Calculated properties

ordered Mg0.4Zn0.6O (#44) by rev-vdW-DF2 -> formation energy -2.09 eV atom⁻¹
CaAu3Si (I4mm) by r2SCAN meta-GGA -> phonon-limited basal-plane resistivity at 300 K 35.49 μΩ·cm, phonon contribution to the c-axis resistivity at 300 K 31.00 μΩ·cm, λ_ep 0.978, electron mean free path (EMFP) at 300 K 4.117 nm
kesterite SnZnCu2S4, +2% uniaxial strain along [001] by HSE12s -> computed minimum direct energy gap 1.752 eV, strain energy per atom 1.326 meV atom⁻¹, uniaxial stress σ (positive in tension) 1.067 GPa
Be4CdS2Se3 (#44), +1.5% uniaxial strain along [010] by PET-OMat-S (machine-learned potential) -> strain energy per atom 1.384 meV atom⁻¹, uniaxial stress σ (positive in tension) 1.609 GPa
Ag4Mg2LaSr5 (#139) by DFT (PBEsol) -> c33 35.30 GPa, c44 20.25 GPa, Poisson's ratio (Voigt–Reuss–Hill average) 0.287, longitudinal sound speed in the polycrystalline material 3.196 km/s, aggregate shear-wave velocity V_S 1.746 km/s, elastic-constant Debye temperature T_D 186.6 K
Al3PAsSb (#156) by PET-MAD-S 1.6 (machine-learned potential) -> bulk modulus B 65 GPa
ScLaGe2O7 (#5) by r2SCAN meta-GGA -> formation energy -2.78 eV atom⁻¹
AlRu3Ti2 (#123), +2.4% biaxial strain in the (001) plane by r2SCAN+SOC -> volume 14.5 Å³ per atom
PdCu5Ti2 (#139) by WC -> computed energy band gap 0.00 eV
ordered CaSe0.5Te0.5 (#123) by LAK -> volume 30.4 Å³ per atom
Gd3CsNa2S6 (C2/m) by DFT (PBEsol) (remark: without LO-TO splitting) -> highest Γ-point phonon frequency 275 cm-1
LaRh2B2N (I4/mmm) by HSE06 hybrid DFT -> volume 12.4 Å³ per atom
AuRb2I (#166) by GAM (remark: doubtful) -> hole effective mass (harmonic mean over directions) 3.118 mₑ
Tl2K2Rb3CsTe4 (#6) by DFT (PBEsol) -> CBM effective mass 0.64 mₑ
Sn7S3Se4 (#160), on the lattice of Pb7S3Se4 by HSE06 hybrid DFT -> computed energy band gap 0.47 eV
IrCo3Nb4 (#139) by HSE06 hybrid DFT -> bulk modulus B 239 GPa
Al3GaIn4Sb8 (#115) by SCAN -> computed energy band gap 0.33 eV
AuYCaTe3 (#63) by r2SCAN meta-GGA -> formation energy -1.32 eV atom⁻¹
GaLi2BS4 (#82) by HSE06 hybrid DFT (remark: without LO-TO splitting) -> highest Γ-point phonon frequency 654 cm-1
CdPb6STe6 (#160), +1.5% biaxial strain in the (0001) plane by HSE06 hybrid DFT -> lattice strain perpendicular to the (0001) planes -1.557 %
MgPb4S5 (#166), at 0.5 GPa by HSE06 hybrid DFT -> lowest zone-centre optic mode frequency (negative when imaginary) 32.71 cm-1
In2Ba3As2P2 (#5) by DFT (PBEsol) -> formation energy -0.84 eV atom⁻¹
TiAg2ZnS4 (#82) by DFT (PBEsol) -> bulk modulus B 72 GPa
Ag3PdHf2 (#99) by r2SCAN meta-GGA -> near-Fermi-level density of states (DOS, window half-width ≈ 0.2 eV) 0.445 states/eV per atom, direction-averaged Drude plasma frequency 3.208 eV, basal-plane Drude plasma energy ħω_p 3.689 eV, ω_p ∥ c 1.914 eV, ρ_0λ averaged over transport directions 19.46 10⁻¹⁶ Ω m², basal-plane ρλ 14.31 10⁻¹⁶ Ω m²